Simulation summary

P4/mmm TiAl(101) on Cmcm MgTi2O5(001); r2SCAN+rVV10 (remark: this method failed a lab check: work of separation); work of separation: 1.90 J/m²
P4/mmm MnIr(110) on Pm-3m CsPbBr3(100); r2SCAN+rVV10 (remark: this method failed a lab check: work of separation); work of separation: 1.26 J/m²
Ta5B6 (111) [Cmmm] on ZrH2 (101) [I4/mmm]; r2SCAN+rVV10; work of separation: 3.27 J/m²; shortest distance across: 1.91 Å; contact potential: 0.539 eV
Na (110) [Im-3m] on Pt3Si (11-1) [C2/m], lattice match 3; r2SCAN+rVV10; work of separation: 1.80 J/m²; shortest distance across: 2.74 Å; contact potential: -2.47 eV
AlInP2 (100) [P-4m2] [zincblende (110)] on SrZrO3 (110) [Pm-3m]; r2SCAN+rVV10; work of separation: 2.00 J/m²; shortest distance across: 1.78 Å; interface dipole: 1.99 eV
I4/mmm Ca2ZnN2(110) on P63mc GaN(10-10); r2SCAN+rVV10; work of separation: 1.30 J/m²; shortest distance across: 2.16 Å; interface dipole: -2.18 eV
Im-3m Na(100) on P63/mmc Tb(10-10), fit 2; r2SCAN+rVV10; work of separation: 0.861 J/m²; shortest distance across: 3.37 Å; contact potential: -0.718 eV
CoSn (20-21) [P6/mmm] on Zr5Te4 (110) [I4/m]; r2SCAN+rVV10; work of separation: 1.24 J/m²; shortest distance across: 2.43 Å; contact potential: 1.12 eV
Bi2GeTe4 (0001) [R-3m] on Ag4SiO4 (101) [P4_2/n]; r2SCAN+rVV10; work of separation: 0.731 J/m²; shortest distance across: 2.70 Å; interface dipole: -0.501 eV
ThRh3 (110) [Pm-3m] on NdPdBi (110) [F-43m]; r2SCAN+rVV10 (remark: this method failed a lab check: work of separation); work of separation: 2.89 J/m²
Mg2Sn (111) [Fm-3m] on InP (111)B [F-43m], lattice match 2; r2SCAN+rVV10; work of separation: 1.18 J/m²; shortest distance across: 2.53 Å; interface dipole: -1.15 eV
ZnSiAs2 (100) [I-42d] on Ca3Ti2O7 (100) [Cmc2_1], lattice match 2; r2SCAN+rVV10; work of separation: 0.466 J/m²; shortest distance across: 1.85 Å; interface dipole: 2.25 eV
CaTe (100) [Fm-3m] on Sr2Ge (100) [Pnma]; r2SCAN+rVV10; work of separation: 0.483 J/m²; shortest distance across: 3.26 Å; interface dipole: 0.431 eV
MgSiAs2 (001) [I-42d] on Ba4As2O (001) [I4/mmm]; r2SCAN+rVV10; work of separation: 1.02 J/m²; shortest distance across: 2.42 Å; interface dipole: 1.16 eV
GaP (100) [F-43m] on CaMoO4 (001) [I4_1/a]; r2SCAN+rVV10; work of separation: 0.890 J/m²; shortest distance across: 2.01 Å; interface dipole: 0.472 eV
Li (110) [Im-3m] on LiPd (10-11) [P-6m2]; r2SCAN+rVV10; work of separation: 1.60 J/m²; shortest distance across: 2.53 Å; contact potential: -0.364 eV
C (0001) [P6_3/mmc] on Ca2Si (001) [Pnma]; r2SCAN+rVV10 (remark: this method failed a lab check: work of separation); work of separation: 0.508 J/m²
MgPd (111) [Pm-3m] on SrUO4 (01-12) [R-3m]; r2SCAN+rVV10 (remark: this method failed a lab check: work of separation); work of separation: 1.25 J/m²
ThRh3 (110) [Pm-3m] on P (010) [Cmce]; r2SCAN+rVV10 (remark: this method failed a lab check: work of separation); work of separation: 3.43 J/m²
GaN (110) [F-43m] on MgWO4 (010) [P2/c]; r2SCAN+rVV10; work of separation: 0.813 J/m²; shortest distance across: 2.02 Å; interface dipole: 0.640 eV
I4/mcm Nb5Si3(110) on P21/m Zn3Mo2O9(001); r2SCAN+rVV10 (remark: this method failed a lab check: work of separation); work of separation: 2.41 J/m²
SrZrO3 (110) [Pm-3m] on MgTe2O5 (001) [Pbcn]; r2SCAN+rVV10; work of separation: 0.776 J/m²; shortest distance across: 2.08 Å; interface dipole: -0.0589 eV
CoPt (100) [P4/mmm] on AlP (110) [F-43m]; r2SCAN+rVV10 (remark: this method failed a lab check: work of separation); work of separation: 2.83 J/m²
WO3 (001) [P4/nmm] on Si (110) [Fd-3m], lattice match 3; r2SCAN+rVV10; work of separation: 1.48 J/m²; shortest distance across: 1.68 Å; interface dipole: 1.64 eV
BaI2 (100) [Pnma] on WS2 (0001) [P6_3/mmc]; r2SCAN+rVV10; work of separation: 0.151 J/m²; shortest distance across: 3.51 Å; interface dipole: -0.0916 eV
BaPd (010) [Cmcm] on Bi2Ir2O7 (100) [Fd-3m]; r2SCAN+rVV10; work of separation: 2.35 J/m²; shortest distance across: 2.38 Å; contact potential: -2.59 eV
Fm-3m K2Te(111) on Fm-3m RbBr(100); r2SCAN+rVV10; work of separation: 0.239 J/m²; shortest distance across: 3.20 Å; interface dipole: -0.365 eV
Gd2Ti2O7 (100) [Fd-3m] on LiZnN (100) [F-43m]; r2SCAN+rVV10; work of separation: 1.84 J/m²; shortest distance across: 1.82 Å; interface dipole: -0.144 eV
I-42d CdSnAs2(100) on C2/m Ga2O3(100); r2SCAN+rVV10; work of separation: 0.247 J/m²; shortest distance across: 2.74 Å; interface dipole: -0.635 eV
MgTe2 (100) [Pa-3] on CaTe (100) [Fm-3m]; r2SCAN+rVV10; work of separation: 0.316 J/m²; shortest distance across: 3.19 Å; interface dipole: 0.524 eV
Fm-3m Al(110) on Fdd2 Au2O3(110); r2SCAN+rVV10 (remark: this method failed a lab check: work of separation); work of separation: 6.29 J/m²
Ag (100) [Fm-3m] on CaSnO3 (01-12) [R-3], lattice match 2; r2SCAN+rVV10 (remark: this method failed a lab check: work of separation); work of separation: 1.02 J/m²